{"formula": "AlNNb₃", "sg": "Cmcm, #63", "xc": "r2SCAN", "σ_abs/V for a small spherical nanoparticle in water at λ = 400–700 nm [μm²/μm³]": 12, "σ_abs/V for a small spherical nanoparticle in water at λ = 700–1350 nm [μm²/μm³]": 4.5}
{"formula": "Au₂InSc₃", "sg": "P4/mmm, #123", "xc": "r2SCAN", "σ_abs/V for a small spherical nanoparticle in water at λ = 400–700 nm [μm²/μm³]": 20, "σ_abs/V for a small spherical nanoparticle in water at λ = 700–1350 nm [μm²/μm³]": 7.9}
{"formula": "Mo5Cr", "sg": "Cmmm", "xc": "r2SCAN", "σ_abs/V for a small spherical nanoparticle in water at λ = 400–700 nm [μm²/μm³]": 8.9, "σ_abs/V for a small spherical nanoparticle in water at λ = 700–1350 nm [μm²/μm³]": 3.6}
{"formula": "GePt₂", "sg": "I4/mmm, #139", "xc": "r2SCAN", "σ_abs/V for a small spherical nanoparticle in water at λ = 400–700 nm [μm²/μm³]": 20, "σ_abs/V for a small spherical nanoparticle in water at λ = 700–1350 nm [μm²/μm³]": 4.9}
{"formula": "ordered InSb₀.₅As₀.₅", "sg": "P-4m2, #115", "xc": "r2SCAN+rVV10", "σ_abs/V for a small spherical nanoparticle in water at λ = 400–700 nm [μm²/μm³]": 8.1, "σ_abs/V for a small spherical nanoparticle in water at λ = 700–1350 nm [μm²/μm³]": 1.7}
{"formula": "HfZrPd2Ag2In2", "sg": "P-4m2", "xc": "r2SCAN", "σ_abs/V for a small spherical nanoparticle in water at λ = 400–700 nm [μm²/μm³]": 15, "σ_abs/V for a small spherical nanoparticle in water at λ = 700–1350 nm [μm²/μm³]": 5.8}
{"formula": "HfNiScSi₂", "sg": "C2/m, #12", "xc": "r2SCAN", "σ_abs/V for a small spherical nanoparticle in water at λ = 400–700 nm [μm²/μm³]": 15, "σ_abs/V for a small spherical nanoparticle in water at λ = 700–1350 nm [μm²/μm³]": 5.9}
{"formula": "AlAu₂Mg₆", "sg": "Immm, #71", "xc": "r2SCAN", "σ_abs/V for a small spherical nanoparticle in water at λ = 400–700 nm [μm²/μm³]": 9.8, "σ_abs/V for a small spherical nanoparticle in water at λ = 700–1350 nm [μm²/μm³]": 2.0}
{"formula": "Ag₃AuZn", "sg": "C2/m, #12", "xc": "r2SCAN", "σ_abs/V for a small spherical nanoparticle in water at λ = 400–700 nm [μm²/μm³]": 30, "σ_abs/V for a small spherical nanoparticle in water at λ = 700–1350 nm [μm²/μm³]": 1.0}
{"formula": "MgNb₂Rh₃", "sg": "P4/mmm, #123", "xc": "r2SCAN", "σ_abs/V for a small spherical nanoparticle in water at λ = 400–700 nm [μm²/μm³]": 12, "σ_abs/V for a small spherical nanoparticle in water at λ = 700–1350 nm [μm²/μm³]": 5.0}
{"formula": "Ba₂O₆PdTa", "sg": "Fm-3m, #225", "xc": "r2SCAN", "σ_abs/V for a small spherical nanoparticle in water at λ = 400–700 nm [μm²/μm³]": 6.1, "σ_abs/V for a small spherical nanoparticle in water at λ = 700–1350 nm [μm²/μm³]": 20}
{"formula": "PdPt", "sg": "I4₁/amd, #141", "xc": "r2SCAN", "σ_abs/V for a small spherical nanoparticle in water at λ = 400–700 nm [μm²/μm³]": 12, "σ_abs/V for a small spherical nanoparticle in water at λ = 700–1350 nm [μm²/μm³]": 2.4}
{"formula": "Y2Pt3AuGa4", "sg": "P-4m2", "xc": "r2SCAN", "σ_abs/V for a small spherical nanoparticle in water at λ = 400–700 nm [μm²/μm³]": 26, "σ_abs/V for a small spherical nanoparticle in water at λ = 700–1350 nm [μm²/μm³]": 4.9}
{"formula": "ordered Hf₀.₅Ti₂.₅N₂", "sg": "C2/m, #12", "xc": "r2SCAN", "σ_abs/V for a small spherical nanoparticle in water at λ = 400–700 nm [μm²/μm³]": 18, "σ_abs/V for a small spherical nanoparticle in water at λ = 700–1350 nm [μm²/μm³]": 4.9}
{"formula": "Y4SiCBi", "sg": "Cmcm", "xc": "r2SCAN", "σ_abs/V for a small spherical nanoparticle in water at λ = 400–700 nm [μm²/μm³]": 14, "σ_abs/V for a small spherical nanoparticle in water at λ = 700–1350 nm [μm²/μm³]": 7.7}
{"formula": "CuAg3Au4", "sg": "I4/mmm", "xc": "r2SCAN", "σ_abs/V for a small spherical nanoparticle in water at λ = 400–700 nm [μm²/μm³]": 33, "σ_abs/V for a small spherical nanoparticle in water at λ = 700–1350 nm [μm²/μm³]": 0.92}
{"formula": "Ca₂LaPdSr", "sg": "P4/mmm, #123", "xc": "r2SCAN", "σ_abs/V for a small spherical nanoparticle in water at λ = 400–700 nm [μm²/μm³]": 44, "σ_abs/V for a small spherical nanoparticle in water at λ = 700–1350 nm [μm²/μm³]": 7.0}
{"formula": "ordered Sr₁.₅Ca₁.₅Au₂", "sg": "Amm2, #38", "xc": "r2SCAN", "σ_abs/V for a small spherical nanoparticle in water at λ = 400–700 nm [μm²/μm³]": 52, "σ_abs/V for a small spherical nanoparticle in water at λ = 700–1350 nm [μm²/μm³]": 5.3}
{"formula": "BaGe₃Pd", "sg": "I4mm, #107", "xc": "r2SCAN", "σ_abs/V for a small spherical nanoparticle in water at λ = 400–700 nm [μm²/μm³]": 15, "σ_abs/V for a small spherical nanoparticle in water at λ = 700–1350 nm [μm²/μm³]": 6.4}
{"formula": "V2MoPt", "sg": "P4/mmm", "xc": "r2SCAN", "σ_abs/V for a small spherical nanoparticle in water at λ = 400–700 nm [μm²/μm³]": 10, "σ_abs/V for a small spherical nanoparticle in water at λ = 700–1350 nm [μm²/μm³]": 2.7}
{"formula": "CaPd₂SrZn", "sg": "Imm2, #44", "xc": "r2SCAN", "σ_abs/V for a small spherical nanoparticle in water at λ = 400–700 nm [μm²/μm³]": 30, "σ_abs/V for a small spherical nanoparticle in water at λ = 700–1350 nm [μm²/μm³]": 7.6}
{"formula": "CoGe₄Pd", "sg": "R-3m, #166", "xc": "r2SCAN", "σ_abs/V for a small spherical nanoparticle in water at λ = 400–700 nm [μm²/μm³]": 13, "σ_abs/V for a small spherical nanoparticle in water at λ = 700–1350 nm [μm²/μm³]": 4.7}
{"formula": "Al₃Ge₂La₃Zn", "sg": "P-62m, #189", "xc": "r2SCAN", "σ_abs/V for a small spherical nanoparticle in water at λ = 400–700 nm [μm²/μm³]": 11, "σ_abs/V for a small spherical nanoparticle in water at λ = 700–1350 nm [μm²/μm³]": 3.2}
{"formula": "HfVSi", "sg": "Pnma", "xc": "r2SCAN", "σ_abs/V for a small spherical nanoparticle in water at λ = 400–700 nm [μm²/μm³]": 13, "σ_abs/V for a small spherical nanoparticle in water at λ = 700–1350 nm [μm²/μm³]": 5.0}
{"formula": "AuRhSc", "sg": "P6₃/mmc, #194", "xc": "r2SCAN", "σ_abs/V for a small spherical nanoparticle in water at λ = 400–700 nm [μm²/μm³]": 12, "σ_abs/V for a small spherical nanoparticle in water at λ = 700–1350 nm [μm²/μm³]": 5.8}
{"formula": "InLa₃Mg₂", "sg": "P4/mmm, #123", "xc": "r2SCAN", "σ_abs/V for a small spherical nanoparticle in water at λ = 400–700 nm [μm²/μm³]": 18, "σ_abs/V for a small spherical nanoparticle in water at λ = 700–1350 nm [μm²/μm³]": 4.8}
{"formula": "Bi₂CuY", "sg": "P4/nmm, #129", "xc": "r2SCAN+rVV10", "σ_abs/V for a small spherical nanoparticle in water at λ = 400–700 nm [μm²/μm³]": 12, "σ_abs/V for a small spherical nanoparticle in water at λ = 700–1350 nm [μm²/μm³]": 5.3}
{"formula": "AuLaPd", "sg": "Cmcm, #63", "xc": "r2SCAN", "σ_abs/V for a small spherical nanoparticle in water at λ = 400–700 nm [μm²/μm³]": 18, "σ_abs/V for a small spherical nanoparticle in water at λ = 700–1350 nm [μm²/μm³]": 7.1}
{"formula": "Al₆LaY₂", "sg": "P6/mmm, #191", "xc": "r2SCAN", "σ_abs/V for a small spherical nanoparticle in water at λ = 400–700 nm [μm²/μm³]": 13, "σ_abs/V for a small spherical nanoparticle in water at λ = 700–1350 nm [μm²/μm³]": 5.0}
{"formula": "CaYIr", "sg": "F-43m", "xc": "r2SCAN", "σ_abs/V for a small spherical nanoparticle in water at λ = 400–700 nm [μm²/μm³]": 22, "σ_abs/V for a small spherical nanoparticle in water at λ = 700–1350 nm [μm²/μm³]": 4.5}
{"formula": "CaIn₂Y", "sg": "Fm-3m, #225", "xc": "r2SCAN", "σ_abs/V for a small spherical nanoparticle in water at λ = 400–700 nm [μm²/μm³]": 14, "σ_abs/V for a small spherical nanoparticle in water at λ = 700–1350 nm [μm²/μm³]": 6.8}
{"formula": "Al₃Mg₂Ni", "sg": "P6₃/mmc, #194", "xc": "r2SCAN", "σ_abs/V for a small spherical nanoparticle in water at λ = 400–700 nm [μm²/μm³]": 10, "σ_abs/V for a small spherical nanoparticle in water at λ = 700–1350 nm [μm²/μm³]": 3.3}